First-principles data

Calculations on the (100) surface of titanium monosilicide (TiSi) [Cmmm] (9.0 Å film) with r2SCAN meta-GGA yield a density of states within about 0.2 eV of the Fermi level of 0.703 states/eV per atom. Calculations on the (100) surface of AgCuAl [Imm2] (7.6 Å film) with DFT-LDA yield a density of states within about 0.2 eV of the Fermi level of 0.251 states/eV per atom. With DFT-LDA, we obtain for the (10-10) surface of VTaC2 [R-3m] (5.3 Å film) a density of states within about 0.2 eV of the Fermi level of 0.499 states/eV per atom. Calculations on an atomically thin sheet of ZrSnS4 [C2/m] (3 layers) with DFT-LDA yield a density of states within about 0.2 eV of the Fermi level of 0.144 states/eV per atom.